| Formula | Symmetry | Method | Result |
|---|---|---|---|
| Ba3ScAs3 | P21/c | r²SCAN+rVV10 | mean Bader basin volume V_Bader of Ba 30.7 Å^3; mean Bader basin volume V_Bader of Sc 12.5 Å^3; mean Bader basin volume V_Bader of As 46.2 Å^3 |
| Ga3PTe3 | Cm | r²SCAN+rVV10 | mean Bader basin volume V_Bader of Ga 17.1 Å^3; mean Bader basin volume V_Bader of P 27.2 Å^3; mean Bader basin volume V_Bader of Te 37.6 Å^3 |
| La8Bi4AsTe3 | R-3m | r²SCAN+rVV10 | mean Bader basin volume V_Bader of La 24.8 Å^3; mean Bader basin volume V_Bader of Bi 46.0 Å^3; mean Bader basin volume V_Bader of As 39.1 Å^3; mean Bader basin volume V_Bader of Te 43.4 Å^3 |
| CaCuO2 | Cmmm | r2SCAN meta-GGA | mean Bader basin volume V_Bader of Ca 11.1 Å^3; mean Bader basin volume V_Bader of Cu 11.1 Å^3; mean Bader basin volume V_Bader of O 12.3 Å^3 |
| NiMn2Te4 | C2/m | r2SCAN meta-GGA | mean Bader basin volume V_Bader of Ni 12.9 Å^3; mean Bader basin volume V_Bader of Mn 12.8 Å^3; mean Bader basin volume V_Bader of Te 31.8 Å^3 |
| Ba2YPtO6 | Fm-3m | r2SCAN meta-GGA | mean Bader basin volume V_Bader of Ba 22.5 Å^3; mean Bader basin volume V_Bader of Y 11.6 Å^3; mean Bader basin volume V_Bader of Pt 11.4 Å^3; mean Bader basin volume V_Bader of O 13.0 Å^3 |
| MgZr2Rh2 | Immm | r2SCAN meta-GGA | mean Bader basin volume V_Bader of Mg 6.0 Å^3; mean Bader basin volume V_Bader of Zr 15.8 Å^3; mean Bader basin volume V_Bader of Rh 27.1 Å^3 |
| Ti6Pd5Ge | Cmmm | r2SCAN meta-GGA | mean Bader basin volume V_Bader of Ti 10.9 Å^3; mean Bader basin volume V_Bader of Pd 20.3 Å^3; mean Bader basin volume V_Bader of Ge 19.5 Å^3 |